Computed values

When a shorted capacitor of wurtzite GaN (0001) between O-ended IrO2(101) electrodes (8 cation planes thick, rutile IrO2 strained to fit the film, single domain, at the interface that the polarization points toward) is calculated with r²SCAN+rVV10 (remark: not checked against measurements; the electrode is strained by up to 5.6%; an interface reacted), the areal density of Ga(film)–O(electrode) contacts is 7.1 per nm², the minimum distance between Ga in the film and O in the electrode is 1.91 Å, the average length of interfacial contacts between Ga atoms of the film and O atoms of the electrode is 1.99 Å, the areal density of Ga(film)–Ir(electrode) contacts is 8.6 per nm², the minimum distance between Ga in the film and Ir in the electrode is 2.48 Å and the average length of interfacial contacts between Ga atoms of the film and Ir atoms of the electrode is 2.73 Å.